Simulation summary

[DFT-r2SCAN] Sr₄GeN₄ [C2/c]: volume = 18.2 Å³/atom